Computed values

crystal & space group & system & theory & density of states within about 0.4 eV of the Fermi level [states/eV per atom] & interaction energy of the pair (negative for attraction) [eV] \\
\hline
monoclinic C9Mo16Nb2 & #8 & dopants far apart & DFT (r2SCAN) & 0.578 & -0.001 \\